{"formula": "Cs2InScH6", "sg": "Fm-3m", "case": "on the lattice of Cs2InAlH6", "xc": "DFT-r2SCAN", "hole mass (harmonic mean over directions) [m_e]": 0.439}
{"formula": "Pb3Hf2TiO9", "sg": "Pm", "xc": "DFT-PBEsol", "hole mass (harmonic mean over directions) [m_e]": 0.540}
{"formula": "CdPTe3", "sg": "C2/m", "case": "+1.2% biaxial strain in the (001) plane", "xc": "PBEsol+D3(BJ)", "remark": "doubtful: the gap is so narrow that the bands may be inverted", "hole mass (harmonic mean over directions) [m_e]": 0.410}
{"formula": "Ca3AsSb", "sg": "Pmm2", "case": "+2% biaxial strain in the (001) plane", "xc": "DFT (LDA)", "remark": "doubtful", "hole mass (harmonic mean over directions) [m_e]": 0.693}
{"formula": "demicheleite-(I) (BiSI)", "sg": "Pnma", "xc": "PBEsol+D3", "hole mass (harmonic mean over directions) [m_e]": 0.438}
{"formula": "Ba2SrTi3O9", "sg": "Cmmm", "case": "+1.2% uniaxial strain along [100]", "xc": "DFT-r2SCAN", "remark": "doubtful", "hole mass (harmonic mean over directions) [m_e]": 1.202}
{"formula": "ZnGeO2", "sg": "Cmc21", "xc": "DFT (LDA)", "hole mass (harmonic mean over directions) [m_e]": 0.665}
{"formula": "YGe2TaO6", "sg": "Fm-3m", "xc": "DFT-PBEsol", "remark": "doubtful", "hole mass (harmonic mean over directions) [m_e]": 1.713}
{"formula": "Zn2SnGeO6", "sg": "C2/m", "case": "-1% uniaxial strain along [001]", "xc": "DFT-r2SCAN", "remark": "doubtful", "hole mass (harmonic mean over directions) [m_e]": 1.449}
{"formula": "GaAl2N3", "sg": "Immm", "xc": "PBE+D3(BJ)", "hole mass (harmonic mean over directions) [m_e]": 0.720}
{"formula": "Ga3AlPAs3", "sg": "Cm", "xc": "GLLB-SC", "hole mass (harmonic mean over directions) [m_e]": 0.190}
{"formula": "Ge2Bi2SeTe4", "sg": "Cm", "case": "+3% biaxial strain in the (001) plane, other dimensions held", "xc": "DFT-PBEsol", "remark": "doubtful: the gap is so narrow that the bands may be inverted", "hole mass (harmonic mean over directions) [m_e]": 0.168}
{"formula": "TaSbO5", "sg": "I4mm", "xc": "DFT-PBE", "remark": "doubtful", "hole mass (harmonic mean over directions) [m_e]": 1.534}
{"formula": "AgCuO", "sg": "Cmme", "xc": "DFT-PBEsol", "remark": "doubtful: the gap is so narrow that the bands may be inverted", "hole mass (harmonic mean over directions) [m_e]": 0.224}
{"formula": "ordered AlP0.5As0.5", "sg": "P-4m2", "xc": "DFT (LDA)", "hole mass (harmonic mean over directions) [m_e]": 0.279}
{"formula": "GeBi3SbTe7", "sg": "P3m1", "case": "+2.4% biaxial strain in the (0001) plane, other dimensions held", "xc": "r²SCAN+rVV10", "hole mass (harmonic mean over directions) [m_e]": 0.266, "energy relative to the unstrained cell [meV/atom]": 10.38, "mean in-plane stress, positive in tension [GPa]": 2.044}
{"formula": "Ba2LaNbO6", "sg": "C2/m", "case": "+1% biaxial strain in the (100) plane", "xc": "DFT-PBE", "remark": "doubtful", "hole mass (harmonic mean over directions) [m_e]": 2.117}
{"formula": "Cu2SiO3", "sg": "Cmc21", "xc": "DFT-PBEsol", "remark": "doubtful", "hole mass (harmonic mean over directions) [m_e]": 2.130}
{"formula": "ordered Mo0.5W0.5S2", "sg": "P-6m2", "xc": "rev-vdW-DF2", "hole mass (harmonic mean over directions) [m_e]": 0.730}
{"formula": "AlB5N6", "sg": "P-62m", "xc": "DFT (LDA)", "hole mass (harmonic mean over directions) [m_e]": 0.867}
{"formula": "NaMg4LaBi4", "sg": "P2/m", "xc": "DFT-PBEsol", "hole mass (harmonic mean over directions) [m_e]": 0.159}
{"formula": "Sc3GaAlN5", "sg": "R3m", "xc": "DFT-PBE", "hole mass (harmonic mean over directions) [m_e]": 0.659, "shear modulus (Hill average) [GPa]": 120.0, "Young's modulus (Hill average) [GPa]": 301.9, "elastic constant C11 [GPa]": 414.1, "elastic constant C12 [GPa]": 123.6}
{"formula": "Al3B4N7", "sg": "Cm", "case": "at 6 GPa", "xc": "DFT (LDA)", "hole mass (harmonic mean over directions) [m_e]": 1.101}
{"formula": "WMoSe3Te", "sg": "P3m1", "case": "-2.25% uniaxial strain along [11-20]", "xc": "GLLB-SC", "remark": "doubtful", "hole mass (harmonic mean over directions) [m_e]": 1.360}